When TaMoAs4 [Cm] is calculated with r2SCAN meta-GGA (remark: metallic, and in good metals electrons carry most of the heat), the Pugh's ductility index (B/G) is 1.63, the longitudinal sound velocity is 5.37 km/s, the transverse elastic wave velocity v_t is 3.12 km/s, the average sound velocity is 3.46 km/s, the T_D is 397 K and the minimal lattice thermal conductivity (k_min) is 0.96 W m⁻¹ K⁻¹. We ran r2SCAN meta-GGA on ZrPtCuSi2 [I-4m2] (remark: metallic, and in good metals electrons carry most of the heat) and found that its Pugh's ductility index (B/G) is 2.24, its longitudinal sound velocity is 5.65 km/s, its transverse elastic wave velocity v_t is 2.99 km/s, its average sound velocity is 3.34 km/s, its T_D is 403 K and its minimal lattice thermal conductivity (k_min) is 1.1 W m⁻¹ K⁻¹. When Ti₂WMoC₃ [Cm, no. 8] is calculated with r2SCAN meta-GGA (remark: metallic, and in good metals electrons carry most of the heat), the Pugh's ductility index (B/G) is 1.54, the longitudinal sound velocity is 7.32 km/s, the transverse elastic wave velocity v_t is 4.32 km/s, the average sound velocity is 4.78 km/s, the T_D is 635 K and the minimal lattice thermal conductivity (k_min) is 1.8 W m⁻¹ K⁻¹. When ordered BaSr₁.₅Ca₀.₅MgSi₂O₈ [P3m1, no. 156] is calculated with r2SCAN meta-GGA, the Pugh's ductility index (B/G) is 1.69, the longitudinal sound velocity is 6.60 km/s, the transverse elastic wave velocity v_t is 3.80 km/s, the average sound velocity is 4.22 km/s, the T_D is 535 K and the minimal lattice thermal conductivity (k_min) is 1.4 W m⁻¹ K⁻¹.